Calculated properties

Within GGA-PBEsol, a (111)-cut slab of TiRh₃ (about 13 Å thick, with Ir for the outermost Rh) is found to have a near-Fermi-level density of states (DOS, window half-width ≈ 0.2 eV) of 1.022 states/eV per atom.